DFT results

KClF2 (space group R-3m), (11-20) surface, 6.5 Å film
functional: PBEsol
calculated E_g: 3.06 eV

D019 MoCo3 (space group P63/mmc), (0001) surface, 6.0 Å film
functional: PBEsol
calculated E_g: 0.00 eV

Mn2Fe2PdNi (space group Amm2)
functional: HSE06
calculated E_g: 0.00 eV

aluminum(III) oxide (space group P2_1/c)
functional: HSE12s
calculated E_g: 6.64 eV
measured: Al2O3 (phase not stated): band gap 8.8 eV

VNiGe (110) surface (space group P2_1/m), 11.3 Å thick film
functional: HSE06
calculated E_g: 0.00 eV

AuSnBi2 (100) surface (space group Pmmn), 5.9 Å thick film
functional: PBEsol+D3(BJ)
calculated E_g: 0.00 eV

PdAuAl4 (space group P4/mmm), (101) surface, 3.4 Å film
functional: HSE06
calculated E_g: 0.00 eV

MgBe2P2 (11-20) surface (space group P-3m1), 10.9 Å thick film
functional: HSE06
calculated E_g: 1.62 eV